Calculated properties

DD-PBE0 on HSE06 geometries gives a Li_Zn-Mg_Zn pair in IGZO (P2/m) (Ga and Zn ordered in rows, charge +1, spin 1, about Cs symmetry, nucleus: Ga with 5 O at 1.87 to 2.12 Å, 1.92 Å from the atom with the most spin, mean of 2 alike) (remark: the isotropic part lacks core polarization) an A_iso(⁶⁹Ga) of -40.8 MHz and a dipolar hyperfine coupling T(⁶⁹Ga) (A∥ = A_iso + 2T) of -0.59 MHz.

r2SCAN with HSE06 band edges gives the point defect Ni_i in α-quartz germania (P3_121) (μi = μi(pure element) for every species) (remark: a lower state may be missing; an unsure finite-size correction; not checked against measurements) a formation energy for EF in the middle of the band gap of 0.44 eV and a stable charge state q at midgap EF of 2 e.

PBEsol on HSE06 geometries predicts that a Si dangling bond (backed by three N) with Sb in place of the Si (charge +1; spin moment 1 μB; 6.7 Å into the amorphous Si3N4 from the interface; nearest its centre are Sb at 0.0 Å, N at 2.0 Å and N at 2.0 Å) in a stack of SiO2/Si3N4 (remark: atoms' shifts narrowly missed their lab check; one small model of the interface) has a Si 2p ΔBE due to the defect (initial state, single atom, r = 3.1 Å from the defect centre) of 0.40 eV, a Si 2p ΔBE due to the defect (initial state, single atom, r = 3.2 Å from the defect centre) of 0.47 eV, a Si 2p ΔBE due to the defect (initial state, single atom, r = 3.3 Å from the defect centre) of 0.39 eV, a Si 2p ΔBE due to the defect (initial state, single atom, r = 3.4 Å from the defect centre) of 0.39 eV, a N 1s ΔBE due to the defect (initial state, single atom, r = 3.4 Å from the defect centre) of 0.41 eV and a defect-induced initial-state Si 2p binding-energy shift for one atom 3.5 Å from the defect center (lower-valued of 2 site types at that distance) of 0.47 eV.

HSE06-D3(BJ)//r2SCAN+rVV10 with a ωB97M-V cluster correction predicts that the etch step (*Si)SiBr3 + Br(g) → *Si• + SiBr4(g) (Br• breaking the last Si-Si back bond; once the site has reacted with 2 HBr) on Si(111) with one H on each top Si atom (1.15 nm² slab cell) (remark: not checked against measurements; without the halogen atom's spin-orbit coupling) has a binding energy of the reactant on the surface before reaction (negative if bound) of -0.20 eV.

HSE gives tetragonal (P42/nmc) Hf0.5Zr0.5O2 with Mg on 6.25% of the cation sites and Ta on 12.5% of the cation sites (stress-free, one quasi-random Hf13Zr13Ta4Mg2O64 cell) (remark: not checked against measurements; the tetragonal cell is distorted, and is tetragonal only on average) a calculated energy gap (counting any defect levels) of 5.3 eV.

harmonic transition-state theory on rev-vdW-DF2 gives the reaction CO2* → CO* + O* on Ru/Si-terminated CsCl-type RuSi(110) precovered with 6.2 CO per nm² (slab cell with a surface area of 0.97 nm²) (remark: this method missed its lab check on clean surfaces' barriers) a base-10 logarithm of the forward reaction rate constant in s⁻¹ at 200 °C of 8.6, a base-10 logarithm of the forward reaction rate constant in s⁻¹ at 300 °C of 9.0, a base-10 logarithm of the forward reaction rate constant in s⁻¹ at 400 °C of 9.3 and a log10 of the site-normalized backward rate constant in s⁻¹ at unit coverages, 300 °C of 3.2.

transition-state theory with Eckart tunneling on PW6B95-D3(BJ)//ωB97X-D3(BJ) gives the gas-phase oxidative addition Rh(CH2CHCH2)(CO)2 + N2H4 → Rh(CH2CHCH2)(NH2)2(CO)2 (remark: the same calculation in ωB97M-V missed its lab check on rates; spin-contaminated; may be far slower at low pressure) a log₁₀ of the rate coefficient in cm³ molecule⁻¹ s⁻¹ at 100 °C in the high-pressure limit of -42.2, a log₁₀ of the rate coefficient in cm³ molecule⁻¹ s⁻¹ at 200 °C in the high-pressure limit of -36.3, a log₁₀ of the rate coefficient in cm³ molecule⁻¹ s⁻¹ at 300 °C in the high-pressure limit of -32.4 and a log₁₀ of the rate coefficient in cm³ molecule⁻¹ s⁻¹ at 400 °C in the high-pressure limit of -29.6.

HSE gives a Hf_Al-Hf_Al pair in α-aluminum oxide (R-3c) (lowest-energy configuration for each charge state) (remark: the spin is unsure; its two charges lie on unlike sites or axes; not checked against measurements) an ε(+/0) − Ev of 6.10 eV, a pressure derivative of the (+1/0) level position above the valence-band maximum of 13 meV/GPa and a pressure coefficient of EC − ε(+1/0) of 38 meV/GPa.